Calculated properties

| Formula | Space group | Theory | Theoretical smallest direct band-gap energy Eg,dir [eV] | Bandgap calculated with spin–orbit coupling (SOC) [eV] |
|---|---|---|---|---|
| trigonal Na₂PbS₂ | #164 | HSE06 | 2.55 | 2.06 |